DFT results

a-SiO2 slab with 4.1 surface OH per nm², inhibitor layer of phenol (bound by phenol + OH* → C6H5O* + H2O), cell footprint 1.45 nm²
functional: optB88-vdW//r2SCAN+rVV10
remark: r2SCAN+rVV10 missed its lab check on layers' densities and losses; one patch of a glass that a learned potential made; the slab has a lower form; this layer may not form
differential reaction energy per molecule between coverages of 0 and 0.7 nm⁻²: -0.41 eV
differential reaction energy per molecule between coverages of 0.7 and 1.4 nm⁻²: -0.22 eV
differential reaction energy per molecule between coverages of 1.4 and 2.1 nm⁻²: -0.13 eV
differential reaction energy per molecule between coverages of 2.1 and 2.8 nm⁻²: -0.43 eV
differential reaction energy per molecule between coverages of 2.8 and 3.4 nm⁻²: -0.37 eV
differential reaction energy per molecule between coverages of 3.4 and 4.1 nm⁻²: 0.06 eV

amorphous Al2O3 with 7.2 OH per nm², inhibitor layer of N,N-dimethylaniline (bound by PhNMe2 → PhNMe2*), 1.11 nm² cell
functional: r2SCAN+rVV10
remark: this method missed its lab check on layers' densities and losses; another form might fill its gaps; one patch of a glass that a learned potential made; the slab has a lower form; this layer may not form
differential reaction energy per molecule between coverages of 0 and 0.9 nm⁻²: -1.40 eV

a-HfO2 slab with 6.7 surface OH per nm², inhibitor layer of trimethoxy(propyl)silane (bound by Si(nPr)(OMe)3 + H* → SiC5H13O2* + CH4O), cell footprint 1.19 nm²
functional: rev-vdW-DF2//r2SCAN+rVV10
remark: r2SCAN+rVV10 missed its lab check on layers' densities and losses; one patch of a glass that a learned potential made
differential reaction energy per molecule between coverages of 0 and 0.8 nm⁻²: -0.85 eV
differential reaction energy per molecule between coverages of 0.8 and 1.7 nm⁻²: -0.91 eV
differential reaction energy per molecule between coverages of 1.7 and 2.5 nm⁻²: -0.37 eV
differential reaction energy per molecule between coverages of 2.5 and 3.3 nm⁻²: 0.60 eV

bare W(110), ordered monolayer of the phosphonic acid C18H39O3P (R-PO(OH)2 → RPO3* + H2, R = octadecyl)
functional: rev-vdW-DF2
remark: not checked against measurements; a small difference, which magnifies errors
differential reaction energy per molecule from 3.54 to 4.04 molecules/nm² (negative = favorable): -4.9 eV
differential reaction energy per molecule from 4.04 to 4.72 molecules/nm² (negative = favorable): -5.4 eV